Crystal  Space group  Method  Remark  Heat of formation [eV per atom]
orthorhombic Nd3Mn9Sn3Ge2  Amm2  PBE  -  -0.01
trigonal NaSbTe2  P3m1  BLYP  -  -0.46
rhombohedral Zr6NbN7  R-3m  BLYP  doubtful: it includes the strain energy of another functional's geometry  -1.53
monoclinic Mn2Ti2O7  C2/m  PBE+U  -  -2.74
hexagonal ordered CdCl1.5Br0.5  P-6m2  PBE  -  -0.93
tetragonal LiNd2AgP4  P-4m2  PET-OMat-S (machine-learned potential)  -  -0.89
tetragonal ZnSnS2  P4mm  rev-vdW-DF2  -  -0.40
tetragonal Sr3HfSn2O9  P4/mmm  PBEsol  doubtful: it includes the strain energy of another functional's geometry  -2.65